amorphous 4:1:1 indium-gallium-zinc oxide, O atom (bonded to 1 In and 2 Ga; to 2 In and 2 Ga without the defect; 3.42 Å from the defect) at interstitial H (charge -1; as a hydroxyl; nearest metals Zn at 2.4 Å, In at 2.6 Å, In at 2.7 Å, In at 3.0 Å and In at 3.3 Å) | HSE06 on r2SCAN geometries (remark: such values missed their lab check; a learned potential made the glass; metals trap two of the electrons, and in HSE06 such forms are almost never as stable as charge +1; includes a lasting rearrangement of the glass) | quadrupole coupling C_Q of ¹⁷O: 3.73 MHz
Si(100)-(2×1), with one H on each dimer atom, Cl atom (in Cl2Sb; bonded to Sb; one of 2 alike) of the adsorbed product of the step Si-H* + SbCl3 → Si-SbCl2* + HCl, coverage 0.85 per nm² | r2SCAN+rVV10 (remark: the product may have lower forms) | bond length Cl-Sb: 2.37 Å | height above the adsorbate-free surface's top heavy atom: 2.0 Å
bare α-Al$_{2}$O$_{3}$(1-102) slab, ordered monolayer of the phosphonic acid C18H39O3P (R-PO(OH)2 → RPO3H* + H*, R = octadecyl, H* on a surface anion), coverage 2.74 molecules nm⁻², 2 per surface cell | rev-vdW-DF2 (remark: this kind of calculation missed its lab check; such tilts were far too large; protons moved, so the layer isn't quite the equation's product) | mean tilt of the tails from the surface normal: 60 degrees
cubic AlSb (space group F-43m, no. 216), Be substituting for Al at the Sb core of a 30° Shockley partial, Burgers vector 1/6⟨112⟩, line along ⟨110⟩, glide plane (111), core structure: glide set, with its core atoms paired along the line, one defect per 17.5 Å of line | HSE06 on r2SCAN geometries (remark: the same calculation in r2SCAN missed its lab check in Si; includes the potential of a charged line, which depends on the cell) | binding energy to the dislocation (positive if they attract, Fermi level 0.14 eV above the valence band): 0.26 eV | binding energy to the dislocation (positive if they attract, Fermi level 1.01 eV above the valence band): 0.26 eV